Q: What does r2SCAN give for Sc-substituted polar orthorhombic HfO₂ with Sc on 12.5% of cation sites and 3.12% of the O sites vacant to compensate it ((111) film at +2% biaxial strain, one quasi-random Hf28Sc4O62 cell, single domain, axis 1 the long one and 3 along the polarization as counted from fluorite) (remark: not checked against measurements)?
A: The e33 is -0.47 C m⁻², the e31 is -1.80 C m⁻², the e32 is -1.10 C m⁻², the e15 is -0.18 C m⁻² and the e24 is 0.77 C m⁻².

Q: What does PBEsol give for Sc-doped wurtzite GaN with Sc on 41.7% of cation sites ((0001) film at 0% biaxial strain, one quasi-random Ga28Sc20N48 cell, single domain) (remark: not checked against measurements)?
A: The e33 is 1.96 C m⁻², the e31 is -0.56 C m⁻², the e15 is -0.24 C m⁻² and the effective piezoelectric stress coefficient e31,f of a clamped film is -1.84 C m⁻².

Q: What does LDA give for wurtzite GaN with Be on 25% of the cation sites and Sn on 25% of the cation sites (stress-free, one quasi-random Ga24Be12Sn12N48 cell, single domain) (remark: not checked against measurements)?
A: The e33 is 1.15 C m⁻², the e31 is -0.53 C m⁻², the e15 is -0.28 C m⁻² and the effective piezoelectric stress coefficient e31,f of a clamped film is -0.88 C m⁻².

Task: estimate the LDA result for Mg and Ti co-doped wurtzite AlN (8.33% and 8.33% of cation sites, respectively) (stress-free, one quasi-random Al40Mg4Ti4N48 cell, single domain) (remark: not checked against measurements).
Answer: e33 2.02 C m⁻², e31 -0.67 C m⁻², e15 -0.31 C m⁻² and effective piezoelectric stress coefficient e31,f of a clamped film -1.50 C m⁻²

Task: estimate the r2SCAN result for wurtzite Al₀.₆₇Sc₀.₃₃N with 8.33% Ca on the cation sublattice and 8.33% O on the anion sublattice (stress-free, one quasi-random Al28Sc16Ca4N44O4 cell, single domain) (remark: not checked against measurements).
Answer: e33 2.31 C m⁻², e31 -0.69 C m⁻², e15 -0.30 C m⁻² and effective piezoelectric stress coefficient e31,f of a clamped film -2.14 C m⁻²

Task: estimate the r2SCAN result for defective WZ Al₀.₈₃Sc₀.₁₇N ([V_cation] = 2.08% of cation sites, [V_N] = 2.08% of N sites, mutually compensating) (stress-free, one quasi-random Al39Sc8N47 cell, single domain).
Answer: e33 1.99 C m⁻², e31 -0.59 C m⁻², e15 -0.26 C m⁻² and effective piezoelectric stress coefficient e31,f of a clamped film -1.47 C m⁻²

Q: What does r2SCAN+rVV10 give for polar orthorhombic (Pca21) ZrO2 with Ba on 6.25% of the cation sites and compensating vacancies on 3.12% of the O sites ((001) film at 0% biaxial strain, one quasi-random Zr30Ba2O62 cell, single domain, axis 1 the long one and 3 along the polarization as counted from fluorite) (remark: not checked against measurements)?
A: The e33 is -1.71 C m⁻², the e31 is -1.60 C m⁻², the e32 is -2.30 C m⁻², the e15 is -0.33 C m⁻² and the e24 is 0.52 C m⁻².

Task: estimate the PBEsol result for Li and B co-doped wurtzite ZnO (25% and 25% of cation sites, respectively) (stress-free, one quasi-random Zn24Li12B12O48 cell, single domain) (remark: not checked against measurements).
Answer: e33 0.83 C m⁻², e31 -0.71 C m⁻², e15 -0.34 C m⁻² and effective piezoelectric stress coefficient e31,f of a clamped film -1.11 C m⁻²